Formula & Symmetry & System & Method & Substitution energy E_sub [eV] \\
\hline
Cd8S4SeTe3 & Pm, No. 6 & oxygen at the sulfur position (O(S)) (site 2 of 4), 1 in 8 & PBEsol & -0.10 \\